First-principles data

[r2SCAN] near-interface oxygen interstitial in a-Al2O3/bixbyite-In2O3(001), 2.7 Å into the amorphous Al2O3 from interface 2, bonded to 1 Al + 1 In + 1 O at charge +2, bonded to 3 Al at charge -2 (remark: one site in one model; the defect moves or rebonds away from this site; its depth differs with its charge; the same calculation in HSE06 missed its lab check): effective U for charge state 0 = 1.36 eV
[HSE06] C on Si's site near the interface of nitrided SiO2 on the polar faces of 4H-SiC, 1.1 Å into the 4H-SiC from interface 2, the C face, (000-1), of 4H-SiC against nitrided SiO2, at a site bonded to 2 C + 2 N (remark: one site in one model; this method missed its lab check): effective U for charge state -2 = 1.78 eV
[TASK] interstitial O near the Al2O3/Si(001) interface, 0.6 Å into the Si from interface 2, the lower (001) face of Si against Al2O3, bonded to 2 Si at charge 0, bonded to 2 Al at charge -2 (remark: one site in one model; not converged with the cell's size; its depth differs with its charge; the same calculation in HSE06 missed its lab check): effective U for charge state -1 = -1.40 eV
[HSE06] Ga on Si's site near the interface of SiO2 on the polar faces of Al0.25Ga0.75N, 2.3 Å into the amorphous SiO2 from interface 1, the metal face, (0001), of Al0.25Ga0.75N against SiO2, at a site bonded to 4 O (remark: one site in one model; includes a wider rearrangement of the stack; involves a charge at which the stack's own anions bond to each other; not converged with the cell's size; this method missed its lab check): effective U for charge state 0 = -0.40 eV
[HISS] interstitial H near the interface of SiO2 on relaxed Si0.25Ge0.75(001), d = 0.4 Å from interface 1 into Si0.25Ge0.75, q = +1: 2 Si neighbours, q = -1: 1 Si neighbours (remark: one site in one model; its rebonding leaves an atom further out short of a bond; the same calculation in HSE06 missed its lab check): effective U for charge state 0 = -0.39 eV
[HSE06] interstitial O near the interface of Al2O3 on GaN(0001), 2.2 Å into the GaN from interface 1, the Ga face, (0001), of GaN against Al2O3, bonded to 4 Ga at charge +2, bonded to 3 Ga at charge -2 (remark: one site in one model; not converged with the cell's size; this method missed its lab check): effective U for charge state -1 = -1.46 eV
[TASK] interstitial H near the Al2O3/Ge(001) interface, 2.2 Å into the Ge from interface 2, the lower (001) face of Ge against Al2O3, bonded to 1 O at charge +1, bonded to 1 Ge at charge -1 (remark: one site in one model; its depth differs with its charge; the same calculation in HSE06 missed its lab check): effective U for charge state 0 = -1.10 eV
[r2SCAN] oxygen vacancy near the a-La2O3/a-HfO2 interface, z = 4.1 Å into a-HfO2 (z = 0 at interface 2), bonding neighbors: 3 Hf (remark: one site in one model; the same calculation in HSE06 missed its lab check): effective U for charge state 0 = 0.99 eV, effective U for charge state -1 = -0.02 eV
[r2SCAN] N on O's site near the interface of amorphous SiO2 on amorphous InGaZnO4, 5.5 Å into the amorphous SiO2 from interface 1, at a site bonded to 2 Si (remark: one site in one model; the same calculation in HSE06 missed its lab check): effective U for charge state 0 = 1.93 eV
[HSE06] interface-adjacent H interstitial in the Al2SiO5/GaN(0001) heterostructure, a-Al2SiO5 on N-face GaN(000-1), interface 2, 2.8 Å into the a-Al2SiO5, 1 O neighbours for q = +1, 1 Al for q = -1 (remark: one site in one model; its depth differs with its charge; this method missed its lab check): effective U for charge state 0 = -3.98 eV
[r2SCAN] near-interface As vacancy at Al2O3 on cation-terminated In0.5Ga0.5As(001), In0.5Ga0.5As side of interface 1 (upper cation-terminated (001) face, against Al2O3), 7.9 Å deep, coordinated by 2 Ga + 2 In (remark: one site in one model; the same calculation in HSE06 missed its lab check): effective U for charge state +1 = 1.29 eV
[TASK] a Ga vacancy near the interface of Si3N4 on the polar faces of Al0.25Ga0.75N, 5.8 Å into the Al0.25Ga0.75N from interface 1, the metal face, (0001), of Al0.25Ga0.75N against Si3N4, at a site bonded to 4 N (remark: one site in one model; the same calculation in HSE06 missed its lab check): effective U for charge state -1 = 0.42 eV, effective U for charge state -2 = 0.50 eV
[r2SCAN] interstitial oxygen in amorphous indium gallium zinc oxide (In:Ga:Zn = 1:1:2), where the defect of charge 0 is a peroxide species, first O coordinated to Ga at 1.94 Å and Zn at 1.98 and 2.24 Å, second to Zn at 2.09 and 2.22 Å (remark: a learned potential made the glass; not checked against measurements, and a related check on crystals missed; a single hole may be bound too weakly; one site in one model): correlation energy U including structural relaxation = 0.11 eV
[r2SCAN] W on Si's site near the interface of SiO2 on Si3N4, 1.2 Å into the amorphous SiO2 from interface 2, at a site bonded to 1 N + 3 O (remark: one site in one model; includes a wider rearrangement of the stack; the same calculation in HSE06 missed its lab check): effective U for charge state 0 = 1.52 eV
[r2SCAN] an O vacancy near the interface of orthorhombic HfO2(100) on amorphous Al2O3, 2.8 Å into the orthorhombic HfO2 from interface 2, at a site bonded to 4 Hf (remark: one site in one model; a nearby site is lower; a lower state of another sort isn't counted; the same calculation in HSE06 missed its lab check): effective U for charge state +1 = -0.03 eV
[HISS] hydrogen interstitial close to the amorphous HfO2/amorphous SiO2 interface, 4.0 Å inside a-HfO2 from interface 1, coordinated by 1 O (q = +2) or 3 Hf (q = -1) (remark: one site in one model; the H stays a proton, with its electrons on the stack's own atoms; not converged with the cell's size; the same calculation in HSE06 missed its lab check): effective U for charge state +1 = 5.75 eV